{"formula": "amorphous HfO2 with 6.7×10¹⁴ OH/cm²", "case": "reaction O-H* + Hf(MeCp)2Me(OMe) → O-Hf(MeCp)2(OMe)* + CH4 (Hf(MeCp)2Me(OMe) = methoxo(methyl)bis(methylcyclopentadienyl)hafnium) at a full inhibitor layer of acetic acid (bound by AcOH + OH* → C2H3O2* + H2O; 6.7 per nm²), less one molecule per cell,, surface cell area 1.19 nm², p = 10 Pa", "xc": "transition-state theory on HSE06-D3(BJ)//r2SCAN+rVV10", "remark": "not checked against measurements; a lower path may exist; a spectator ligand has slipped on or left its metal; a surface atom is drawn up, over an unknown barrier; an unconfirmed saddle; one patch of a glass that a learned potential made; with estimated vibrations", "log10[k(250 °C)/s⁻¹] for the adsorbed precursor state reacting": -7.5}